Compound & System & Method & Remark & Grafting energy per additional molecule between grafting densities of 2.33 and 3.11 nm⁻² (negative = favourable) [eV] \\
\hline
bare rutile SnO$_2$(110) & ordered monolayer of the carboxylic acid C8H8O2 (R-COOH → RCOO* + H*, R = benzyl, H* on a surface anion) & BEEF-vdW on rev-vdW-DF2 geometries & not checked against measurements; sensitive to the slab's thickness; a small difference, which magnifies errors & -1.8 \\